Simulation summary

Within PBE0-D3(BJ)//ωB97X-D3(BJ), the gas-phase dissociative ionization e⁻ + 1,3-C4H6 → CH2CHCHCH + H⁺ + 2 e⁻ (parent molecule: 1,3-butadiene) is found to have a thermochemical threshold energy at 0 K of 18.25 eV. Within CCSD(T)//ωB97X-D3(BJ), SeBr⁺ formation from gas-phase SeHBr (e⁻ + SeHBr → SeBr⁺ + H + 2e⁻) (remark: not checked against measurements) is found to have a thermochemical threshold energy at 0 K of 12.11 eV. the gas-phase dissociative electron attachment e⁻ + GaMe2(SiH3) → GaMe2 + SiH3⁻ was studied in r2SCAN-D4//ωB97X-D3(BJ) (remark: not checked against measurements), where its thermochemical threshold energy at 0 K equals 1.51 eV. Within PBE0-D3(BJ)//ωB97X-D3(BJ), the electron-induced loss of a singly charged bromine cation from gas-phase CCl<sub>2</sub>BrI leaving neutral CCl<sub>2</sub>I and 2 free electrons is found to have a thermochemical threshold energy at 0 K of 13.87 eV.